Relaxed structures from a DFT study of the gas-phase oxidative addition Pt(CH3)2(CO)2 + SiH2Cl2 → Pt(SiH2Cl)(CH3)2Cl(CO)2

They can include metastable forms and fragments. Learned potentials proposed many of the starting structures.

A free molecule (4 C, 2 Cl, 8 H, 2 O, 1 Pt and 1 Si atoms, singlet), relaxed in ωB97X-D3(BJ):
18
pbc="F F F"
Pt -0.057 -0.174 0.615
C 1.741 -0.39 -0.417
H 2.563 0.157 0.064
H 1.958 -1.465 -0.383
H 1.681 -0.071 -1.469
C -0.907 -1.286 -0.924
H -1.876 -0.882 -1.255
H -1.046 -2.297 -0.518
H -0.234 -1.329 -1.79
C -1.896 -0.12 1.47
O -2.932 -0.163 1.908
C 0.935 0.828 2.077
O 1.552 1.33 2.874
Cl 0.371 -2.198 1.946
Si -0.279 1.616 -0.835
H 0.798 2.615 -0.631
H -0.311 1.212 -2.257
Cl -2.061 2.615 -0.474
